AgNiTe (P4/nmm, No. 129) was studied in r2SCAN meta-GGA, where its c-axis resistivity–mean free path product equals 18.00 10⁻¹⁶ Ω m².

Within r2SCAN meta-GGA, GaMo$_2$C (R3m, No. 160) (remark: doubtful) is found to have a c-axis resistivity–mean free path product of 22.03 10⁻¹⁶ Ω m².

Within r2SCAN meta-GGA, IrCaP (P$\bar{6}$m2, No. 187) (remark: doubtful) is found to have a c-axis resistivity–mean free path product of 34.36 10⁻¹⁶ Ω m².

CoSn$_2$ (cobalt distannide) (I4/mcm, No. 140) was studied in DFT (PBEsol), where its c-axis resistivity–mean free path product equals 19.69 10⁻¹⁶ Ω m².

Nb$_2$C (niobium subcarbide) (P4$_2$/mnm, No. 136) was studied in DFT (PBEsol), where its c-axis resistivity–mean free path product equals 10.19 10⁻¹⁶ Ω m².

Within r2SCAN meta-GGA, Ga$_3$RuBa (I4mm, No. 107) is found to have a c-axis resistivity–mean free path product of 31.75 10⁻¹⁶ Ω m².

Within r2SCAN meta-GGA, InPtMg$_2$Sr (I4mm, No. 107) is found to have a c-axis resistivity–mean free path product of 12.57 10⁻¹⁶ Ω m².

Rh$_3$BaB$_2$ (P6/mmm, No. 191) was studied in r2SCAN meta-GGA, where its c-axis resistivity–mean free path product equals 13.57 10⁻¹⁶ Ω m².